DFT results

formula & symmetry & case & functional & result \\
\hline
Sc6PdP2Se3 & C2/m & - & r2SCAN meta-GGA & K$_{0}$ 90 GPa \\
C$_{12}$H$_{14}$Cl$_{4}$N$_{2}$Pt & P$\bar{1}$, No. 2 & - & r²SCAN+rVV10 shifted to the HSE06 gap & direct absorption edge (α = 1 μm⁻¹) 3.44 eV; calculated absorption threshold measured from the band-gap energy 0.15 eV; direct absorption edge (α = 10 μm⁻¹) 5.26 eV; linear absorption coefficient (direct transitions, 589 nm) 0.00 per μm; theoretical maximum power conversion efficiency of a 0.5 μm thick solar cell from direct absorption 1.5 % \\
AuHfF$_{6}$ (gold hafnium fluoride) & I4/mmm, No. 139 & - & HSE06 hybrid DFT & calculated direct gap E$_{g}$^dir 2.53 eV; calculated band gap with SOC 2.16 eV \\
RbScGa$_{2}$Cl$_{6}$ (rubidium scandium gallium chloride) & R3, No. 146 & - & r²SCAN+rVV10 & calculated band gap 3.1 eV \\
gillardite (Cl$_{2}$Cu$_{3}$H$_{6}$NiO$_{6}$) & - & - & r²SCAN+U & Cu 3d orbital occupancy per atom 9.2; DOS-weighted average of E − E$_{VBM}$ over occupied Cu 3d states -3.32 eV; Ni 3d orbital occupancy per atom 8.2; DOS-weighted average of E − E$_{VBM}$ over occupied Ni 3d states -2.26 eV; O 2p orbital occupancy per atom 5.1; DOS-weighted average of E − E$_{VBM}$ over occupied O 2p states -3.80 eV \\
CoRhIr2 & C2/m & - & r2SCAN meta-GGA & second-order elastic constant C$_{44}$ 205 GPa; second-order elastic constant C$_{55}$ 161 GPa; second-order elastic constant C$_{66}$ 144 GPa; second-order elastic constant C$_{15}$ 17.0 GPa; second-order elastic constant C$_{25}$ 22.3 GPa; second-order elastic constant C$_{35}$ -58.8 GPa \\
SrNb$_{6}$Sn$_{6}$ intermetallic & P6/mmm, No. 191 & - & r2SCAN meta-GGA & Sr-site V$_{zz}$ -2.08 ×10²¹ V/m²; quadrupole asymmetry parameter for strontium 0.00; magnitude of the Sr quadrupole coupling constant 15.4 MHz; highest pure quadrupole resonance frequency of strontium 2.56 MHz; Nb-site V$_{zz}$ 10.6 ×10²¹ V/m²; quadrupole asymmetry parameter for niobium 0.89 \\
CaIr6In6 & Immm & 193Ir Mössbauer spectrum & r2SCAN meta-GGA & mean IS (vs. metallic Ir) -0.81 mm/s \\
Ba$_{4}$Sn$_{3}$VO$_{12}$ (barium tin vanadium oxide) & I4/mmm, No. 139 & - & r²SCAN+U & electron effective mass m$_{n}$* (density of states) 10 m₀; effective density of states in the conduction band at 300 K 8.4e+20 per cm³; energy separation to the next conduction band of the same spin 0.00 eV; E$_{CBM}$(opposite spin) − E$_{CBM}$ 0.56 eV; effective mass of a hole (m*$_{h}$) 4.4 m₀; density-of-states mass m$_{d}$* for holes 2.4 m₀ \\
Mg$_{2}$ZrAl intermetallic & P4/mmm, No. 123 & - & r2SCAN meta-GGA & Mg-site V$_{zz}$ 1.54 ×10²¹ V/m²; quadrupole asymmetry parameter for magnesium 0.14; magnitude of the Mg quadrupole coupling constant 7.41 MHz; highest pure quadrupole resonance frequency of magnesium 2.21 MHz; Zr-site V$_{zz}$ 3.42 ×10²¹ V/m²; quadrupole asymmetry parameter for zirconium 0.00 \\
Sr$_{2}$NiIrIn$_{4}$ intermetallic & Amm2, No. 38 & - & r2SCAN meta-GGA & ΔE$_{f}$ -0.5 eV atom⁻¹ \\
Ba$_{2}$O$_{2}$Sb$_{2}$Zn$_{3}$ & I4/mmm, No. 139 & - & r2SCAN meta-GGA & modulus of rigidity (G) 29.2 GPa; E-modulus 75.4 GPa; ν 0.29; D$_{calc}$ 6.43 g/cm^3; B 56.6 GPa; elastic anisotropy (universal index) 0.69 \\
Mg$_{6}$AuGa intermetallic & I4/mmm, No. 139 & - & r2SCAN meta-GGA & plasma energy ħω_p 6.59 eV; RMS Fermi velocity 9.73 ×10⁵ m/s; electrical resistivity times electron MFP 12.0 ×10⁻¹⁶ Ω m²; smallest principal plasma frequency 5.13 eV; max. plasma freq. 7.22 eV; ρ × λ (best axis) 10.4 ×10⁻¹⁶ Ω m² \\
ordered Sr$_{0.5}$Ca$_{0.5}$Se & P6$_{3}$/mmc, No. 194 & - & r²SCAN with spin–orbit coupling & energy separation of the spin-split valence bands 0.00 meV; VB spin-splitting coefficient α 0.00 eV Å; conduction-electron spin splitting 0.00 meV; conduction-band spin-splitting constant α 0.00 eV Å \\
In$_{5}$Ga$_{2}$Bi$_{2}$ intermetallic & Cmce, No. 64 & - & r²SCAN+rVV10 & average In Bader charge 0.23 e; average Ga Bader charge -0.27 e; average Bi Bader charge -0.30 e \\
CaNi$_{4}$P$_{2}$Sb & P4/mmm, No. 123 & - & r2SCAN meta-GGA & ⟨ε$_{2}$^inter⟩ (800–2500 nm) 23 \\
Ag$_{6}$AuBi intermetallic & P$\bar{6}$m2, No. 187 & - & r2SCAN meta-GGA & closest Ag–Ag contact distance 2.85 angstrom; shortest Ag–Au bond length 2.97 angstrom; shortest Ag–Bi bond length 3.00 angstrom \\
Sc$_{2}$V$_{2}$O$_{7}$ (scandium vanadium oxide) & Fd$\bar{3}$m, No. 227 & - & r²SCAN+U & average electron effective mass 0.59 m₀ \\
Fr2Au2P2Se6 & C2/m & - & r²SCAN+rVV10 & mean Bader basin volume V$_{Bader}$ of Fr 40.4 Å³; mean Bader basin volume V$_{Bader}$ of Au 31.9 Å³; mean Bader basin volume V$_{Bader}$ of P 14.8 Å³; mean Bader basin volume V$_{Bader}$ of Se 32.5 Å³ \\
Ni8GaSi2 & C2/m & - & r2SCAN meta-GGA & Si 3p orbital occupancy per atom 3.1; band center ε_3p − E$_{F}$ of occupied Si states -5.02 eV \\
Ge1 Pd2 Tm1 & #62 & - & r2SCAN meta-GGA & bare conduction-electron plasma energy E$_{p}$ 2.47 eV; lowest unscreened intraband plasma energy over electric-field directions 2.14 eV; lowest plasmon excitation energy 13.89 eV; opaque-surface solar absorptance α$_{sol}$ 47 %; T$_{lum}$ (film thickness 10 nm) 23 %; hyperbolic spectral bandwidth Δ(ħω) 0.00 eV \\
Ra$_{2}$Cu$_{2}$Cm$_{2}$Ti$_{2}$O$_{11}$ & P4/mmm, No. 123 & - & r²SCAN+U & Ti-site V$_{zz}$ -4.86 ×10²¹ V/m²; quadrupole asymmetry parameter for titanium 0.00; magnitude of the Ti quadrupole coupling constant 29.0 MHz; highest pure quadrupole resonance frequency of titanium 6.22 MHz \\
C$_{6}$H$_{4}$N$_{2}$O$_{2}$S & P2$_{1}$/c, No. 14 & - & r²SCAN+rVV10 & electron effective mass m$_{n}$* (density of states) 11 m₀; effective density of states in the conduction band at 300 K 9.3e+20 per cm³; spacing of the two lowest CBs 0.00 eV; effective mass of a hole (m*$_{h}$) 5.6 m₀; density-of-states mass m$_{d}$* for holes 5.5 m₀; effective density of states in the valence band at 300 K 3.2e+20 per cm³ \\
Ca$_{2}$GaSn intermetallic & P2$_{1}$/m, No. 11 & - & r2SCAN meta-GGA & shortest Ga–Sn bond length 2.76 angstrom; shortest Ca–Ga bond length 3.20 angstrom \\